r²SCAN run on Y2Au2GeSi (P3m1, trigonal) finished: real part of the dielectric function at 633 nm = -1.0, dielectric loss factor ε″ at 633 nm wavelength = 28
r²SCAN run on YRhSi (P21/c, monoclinic) finished: real part of the dielectric function at 633 nm = 3.9, dielectric loss factor ε″ at 633 nm wavelength = 18
r²SCAN run on NbAu3 (P4/mmm, tetragonal) finished: real part of the dielectric function at 633 nm = -8.0, dielectric loss factor ε″ at 633 nm wavelength = 18
r²SCAN run on Y2TaIr4Ga3 (P-4m2, tetragonal) finished: real part of the dielectric function at 633 nm = 4.2, dielectric loss factor ε″ at 633 nm wavelength = 18
r²SCAN+rVV10 run on NiIrSe4 (P2/m) finished: real part of the dielectric function at 633 nm = -3.6, dielectric loss factor ε″ at 633 nm wavelength = 21
r²SCAN+rVV10 run on BaBr3 (P21/m, monoclinic) finished: real part of the dielectric function at 633 nm = -0.04, dielectric loss factor ε″ at 633 nm wavelength = 0.29
r²SCAN run on Tl (Fm-3m) finished: real part of the dielectric function at 633 nm = -18, dielectric loss factor ε″ at 633 nm wavelength = 13
r²SCAN run on Zr3In3Al2 (P-62m) finished: real part of the dielectric function at 633 nm = 7.8, dielectric loss factor ε″ at 633 nm wavelength = 20
r²SCAN run on Ti3PtO (Cmcm) finished: real part of the dielectric function at 633 nm = -2.4, dielectric loss factor ε″ at 633 nm wavelength = 25
r²SCAN+rVV10 run on Y6TeSe5 (C2/m, monoclinic) finished: real part of the dielectric function at 633 nm = -5.4, dielectric loss factor ε″ at 633 nm wavelength = 3.8
r²SCAN run on Pt2AuGa2 (P4/mbm) finished: real part of the dielectric function at 633 nm = -1.6, dielectric loss factor ε″ at 633 nm wavelength = 21
r²SCAN run on Zr6Zn23 (Fm-3m, cubic) finished: real part of the dielectric function at 633 nm = 4.6, dielectric loss factor ε″ at 633 nm wavelength = 26
r²SCAN run on Mg2Rh3Al5 (C2/c, monoclinic) finished: real part of the dielectric function at 633 nm = -2.1, dielectric loss factor ε″ at 633 nm wavelength = 18
r²SCAN+rVV10 run on Y8Ga3Te4Se (R-3m, rhombohedral) finished: real part of the dielectric function at 633 nm = 3.1, dielectric loss factor ε″ at 633 nm wavelength = 8.6
r²SCAN run on Sc8RhGa3 (P63mc, hexagonal) finished: real part of the dielectric function at 633 nm = 0.97, dielectric loss factor ε″ at 633 nm wavelength = 20
r²SCAN run on Ti4ZnGa5 (P4/m, tetragonal) finished: real part of the dielectric function at 633 nm = 3.9, dielectric loss factor ε″ at 633 nm wavelength = 20
r²SCAN run on Pt2Ge3 (P21/m, monoclinic) finished: real part of the dielectric function at 633 nm = -1.1, dielectric loss factor ε″ at 633 nm wavelength = 21
r²SCAN run on ScAu4Al3 (R-3m, rhombohedral) finished: real part of the dielectric function at 633 nm = -8.0, dielectric loss factor ε″ at 633 nm wavelength = 20
r²SCAN run on ZrRh4Zn2Sn (P4/mmm, tetragonal) finished: real part of the dielectric function at 633 nm = 14, dielectric loss factor ε″ at 633 nm wavelength = 23
r²SCAN run on Mg2PtAg (Pmmm, orthorhombic) finished: real part of the dielectric function at 633 nm = -15, dielectric loss factor ε″ at 633 nm wavelength = 9.4
r²SCAN run on SrCu3Zn (Imma) finished: real part of the dielectric function at 633 nm = -9.7, dielectric loss factor ε″ at 633 nm wavelength = 15
r²SCAN run on Ti5NbNi4 (P4/mmm, tetragonal) finished: real part of the dielectric function at 633 nm = -2.1, dielectric loss factor ε″ at 633 nm wavelength = 17
r²SCAN run on RbCoH3 (P63/mmc) finished: real part of the dielectric function at 633 nm = 2.5, dielectric loss factor ε″ at 633 nm wavelength = 0.70
r²SCAN run on PdIn6Ge2 (P-62m, hexagonal) finished: real part of the dielectric function at 633 nm = -27, dielectric loss factor ε″ at 633 nm wavelength = 30